Simulation summary

r2SCAN with a full core hole run on low-density a-InGaZnO4 (ρ = 5.24 g/cm³), O atom (neighbours Ga at 1.86 Å (which has 4 O), Ga at 1.86 Å (4 O), Ga at 1.88 Å (4 O)), quenched, defect-free, sample ID 7, 1 eV broadening applied, energy calibrant: measured ZnO peak (remark: such values missed their lab check; a learned potential made the glass) finished: onset of the O K-edge absorption (where the cross-section reaches 0.25 Mb) = 533.14 eV, centroid of the O K-edge absorption (over 528 to 548 eV) = 539.02 eV, peak energy of the O K-edge absorption (1st of 2 peaks) = 535.9 eV, peak energy of the O K-edge absorption (2nd of 2 peaks) = 537.7 eV
r2SCAN with half a core hole run on In-Zn-O in the amorphous phase (In:Zn at. ratio 1:3), O atom (neighbours Zn at 1.94 Å (which has 4 O), Zn at 1.95 Å (4 O), Zn at 1.98 Å (4 O), Zn at 2.10 Å (4 O)), quenched, defect-free, sample ID 6, 1 eV broadening applied, energy calibrant: measured ZnO peak (remark: such values missed their lab check; a learned potential made the glass) finished: onset of the O K-edge absorption (where the cross-section reaches 0.25 Mb) = 531.65 eV, centroid of the O K-edge absorption (over 528 to 548 eV) = 538.94 eV, peak energy of the O K-edge absorption (1st of 3 peaks) = 534.8 eV, peak energy of the O K-edge absorption (2nd of 3 peaks) = 536.9 eV, peak energy of the O K-edge absorption (3rd of 3 peaks) = 542.9 eV